First-principles data

formula; symmetry; method; result
NiPdSi2; P21/m; SevenNet-0 (machine-learned potential); cell volume per atom 14 Å^3/atom
PbMoS2Se2; Cm; rev-vdW-DF2; formation enthalpy -0.3 eV atom⁻¹